* amorphous SiO2 surface with an OH density of 4.1 nm⁻², reaction O-H* + Ru(EtCp)(dmpd) → O-Ru(EtCp)* + Hdmpd (Ru(EtCp)(dmpd) = (2,4-dimethylpentadienyl)(ethylcyclopentadienyl)ruthenium) at a full inhibitor layer of (dimethylamino)trimethylsilane (bound by SiMe3(NMe2) + H* → SiC3H9* + C2H7N; 2.8 per nm²), surface cell area 1.45 nm²: r2SCAN+rVV10 (remark: not checked against measurements; one patch of a glass that a learned potential made; the slab has a lower form) E(adsorbed products) − E(separated reactants) 1.54 eV, reaction energy from the separated reactants to the separated products 1.42 eV
* reaction MoH2Cp2* + H* → MoH2(Cp)* + CpH* on Si-terminated tetragonal MoSi2(112): r2SCAN+rVV10//rev-vdW-DF2 (remark: this method puts whole depositions too far uphill) ΔE of reaction with adsorbates at infinite separation -1.71 eV
* dissociation of adsorbed SiH2Cl2 into adsorbed SiH2Cl and Cl on Mo(321): RPBE//rev-vdW-DF2 (remark: not checked against measurements) ΔE of reaction with adsorbates at infinite separation -3.41 eV
* amorphous Al2O3 surface with an OH density of 7.2 nm⁻², reaction [C4H10O3P]* + Mo(CO)6 → [C4H10O3P]Mo(CO)5* + CO at a full inhibitor layer of butylphosphonic acid (bound by BuPO3H2 + OH* → PC4H10O3* + H2O; 5.4 per nm²), less one molecule per cell,, surface cell area 1.11 nm²: HSE06-D3(BJ)//r2SCAN+rVV10 (remark: not checked against measurements; one patch of a glass that a learned potential made; the reference layer relaxed to a lower form; the slab has a lower form) E(adsorbed products) − E(separated reactants) 1.20 eV, reaction energy from the separated reactants to the separated products 1.21 eV
* AlAs (110) surface, otherwise clean, reaction C2H5* → H* + C2H4(g) (β-hydride elimination; the group's β H atom goes to a surface As atom that is bonded to its site) at two bonded surface atoms (Al-C2H5 and bare As), 1.36 nm² supercell: HSE06-D3(BJ)//r2SCAN+rVV10 (remark: not checked against measurements) reaction energy including product desorption 1.87 eV, energy change of reaction up to the adsorbed products 0.99 eV, E_des (product) 0.88 eV
* otherwise clean silicon (001)-2×1 surface with one germanium atom just beneath the site, reaction H* + H* → H2(g) (recombinative desorption) at the two atoms of one dimer (Si-H and Si-H), 2.36 nm² supercell: HSE06-D3(BJ)//r2SCAN+rVV10 (remark: not checked against measurements) reaction energy including product desorption 2.02 eV, energy change of reaction up to the adsorbed products 1.93 eV, E_des (product) 0.10 eV
* pristine Ru(0001), reaction Ru(EtCp)2 → C14H17Ru* + H* (by C-H scission; Ru(EtCp)2 = bis(ethylcyclopentadienyl)ruthenium) at a full inhibitor layer of butanoic acid (bound by nPrCOOH → C4H7O2* + ½ H2; 6.3 per nm²), less one molecule per cell,, surface cell area 1.57 nm²: r2SCAN+rVV10 (remark: not checked against measurements; the inhibitors move aside, over an unknown barrier) E(adsorbed products) − E(separated reactants) 0.92 eV
* Ni(CO)2* → Ni(CO)* + CO* on Ni/Si-terminated NiSi(111): optB88-vdW//rev-vdW-DF2 (remark: this method puts whole depositions too far uphill) ΔE of reaction with adsorbates at infinite separation -0.34 eV
* amorphous HfO2 with 6.7 OH per nm², reaction O-[C4H12NSi]* + HfCl4 → O-HfCl3* + [C4H12NSi]Cl at a full inhibitor layer of bis(dimethylamino)dimethylsilane (bound by SiMe2(NMe2)2 + H* → SiC4H12N* + C2H7N; 1.7 per nm²), 1.19 nm² cell: optB88-vdW//r2SCAN+rVV10 (remark: not checked against measurements; one patch of a glass that a learned potential made) E(adsorbed products) − E(separated reactants) -0.36 eV, reaction energy from the separated reactants to the separated products 0.29 eV
* decomposition of chemisorbed or physisorbed CH2NH to surface-bound CHNH and H on N/Ti-terminated TiN(100): rev-vdW-DF2 (remark: not checked against measurements) ΔE of reaction with adsorbates at infinite separation 0.72 eV
* Sc(CH3)Cl2* → ScCl2* + CH3* on Al/Sc-terminated Al3Sc(111): rev-vdW-DF2 (remark: this method puts whole depositions too far uphill) ΔE of reaction with adsorbates at infinite separation 0.07 eV
* the reaction CO2* → CO* + O* on Ir(111) precovered with 3.9 CH per nm², 1.03 nm² cell: RPBE//rev-vdW-DF2 (remark: not checked against measurements) ΔE of reaction with adsorbates at infinite separation 0.18 eV
* dissociation of adsorbed CH2CHCH into adsorbed CH2CHC and H on Rh(111): r2SCAN+rVV10//rev-vdW-DF2 (remark: not checked against measurements; the slab's lower magnetic state isn't used) ΔE of reaction with adsorbates at infinite separation -0.28 eV
* CH2C(ads) → CH2(ads) + C(ads) on mixed-terminated (Al/Rh) RhAl(110): r2SCAN+rVV10//rev-vdW-DF2 (remark: not checked against measurements) ΔE of reaction with adsorbates at infinite separation 1.43 eV
* phosphosilicate glass with one P to eight Si (modelled as Si32P4O74), reaction P=O + HF → P(F)-OH of one molecule with one P=O bond, at one 1.45 Å bond picked for a low product, with the attacked P bonded to 4 O, and the double bond's O to 1 P: rev-vdW-DF2 on r2SCAN+rVV10 geometries (remark: the same calculation in r2SCAN+rVV10 missed its lab check on reaction energies; the glass is a bond-switching model) E(product) − E(empty glass) − E(free molecule) -0.32 eV
* amorphous TiO2 surface with an OH density of 4.1 nm⁻², reaction Ru(tmm)(CO)3 → Ru(tmm)(CO)2* + CO (Ru(tmm)(CO)3 = tricarbonyl(trimethylenemethane)ruthenium) at a full inhibitor layer of pyridine (bound by pyridine + H* → C5H6N*; 1.4 per nm²), less one molecule per cell,, surface cell area 1.46 nm²: rev-vdW-DF2//r2SCAN+rVV10 (remark: not checked against measurements; one patch of a glass that a learned potential made) E(adsorbed products) − E(separated reactants) 0.47 eV, reaction energy from the separated reactants to the separated products 0.75 eV